First-principles data

At the GGA-PBEsol level, the band of the C-H stretch of CH bonded to two C and Ir (the lower in wavenumber of 2 such; one mode per cell) at the reacting site after the step RuCp2 → Ru(C5H5)* + C5H5* on bare Ir(111) (1.0 nm² cell) (remark: the product may have lower forms) shows a mean length of the bonds involved in the stretch of 1.099 Å.

According to r2SCAN on HSE06 geometries, a nearest-neighbor Sn(C)–v(C) pair in carbon (C) (Fd-3m, No. 227) (charge -1, spin 1/2, about C2h symmetry, nucleus: C with 4 C at 1.51 to 1.55 Å, 1.51 Å from the atom with the most spin, mean of 4 alike) (remark: in a test radical the isotropic part was over 25% off the all-electron value) has an isotropic ¹³C hyperfine coupling constant of -7.58 MHz and an axial component b of the carbon-13 hyperfine tensor (A∥ = a + 2b) of 0.51 MHz.